## parallel bilayer of GaSe-type AlS on GaS with its upper layer shifted 7/12 of the cell's long diagonal from AbbA AbbA stacking, sites lettered from the bottom, anions in capitals, strained to a common lattice, AbbA BccB is at 1/3
r2SCAN+rVV10 results
remark: not checked against measurements
E − E(AbbA BccB): 6.84 meV per unit cell
interlayer gap Δz between the interfacial atomic planes: 3.287 Å
electrostatic potential step Δφ across the slab (vacuum above minus below): 24.1 mV